crystal & space group & case & theory & remark & result \\
\hline
ScPuI$_{6}$ & C2/m, monoclinic & - & r²SCAN+rVV10 & - & absolute local spin moment on Pu including SOC 4.74 μ_B \\
Pm-3m RuAl(110) on Pn-3m Cu2O(110) & - & - & r²SCAN+rVV10 & this method failed a lab check: work of separation & W$_{sep}$ 2.38 J m⁻² \\
Ba3ZnON2 & P4/mmm & La on Ba's site, site 2h at 0.5 0.5 0.28, in the growth that favours it most & r²SCAN with HSE06 band edges & further charges may be stable & E$_{f}$(q = +1, E$_{F}$ = E$_{VBM}$) -0.80 eV; E$_{f}$(q = 0, E$_{F}$ = E$_{VBM}$) 0.48 eV \\
Ag4AuIn & C2/m & 197Au Mössbauer spectrum & r2SCAN & - & gold quadrupole splitting Δ 0.47 mm/s; principal EFG component V$_{zz}$ at the Au site 4.29 ×10²¹ V/m²; asymmetry parameter of the electric field gradient at Au 0.38 \\
GeSb$_{2}$Te$_{4}$ & R3m, rhombohedral & F$_{Te}$ center, site 3a at 0 0 0.44 & HSE06 & - & (+/-) defect level above the top of the valence band 0.16 eV; (+/-) defect level below the bottom of the conduction band 0.25 eV \\
Sr$_{3}$Mo$_{2}$N$_{6}$ & Imm2, orthorhombic & - & HSE06+SOC & - & 900 K intrinsic carrier concentration 1.1e+15 cm^-3 \\
CuGaTeSe & I2$_{1}$2$_{1}$2$_{1}$, orthorhombic & - & r²SCAN+rVV10 and r²SCAN & - & hole-polaron mass m$_{pol}$ 0.53 m0 \\
F-43m CdSe(111)A on R-3m GeSb2Te4(0001) & - & - & r²SCAN+rVV10 with HSE06 band edges & this method missed its lab check & conduction-band edge of the film above that of the substrate 0.78 eV \\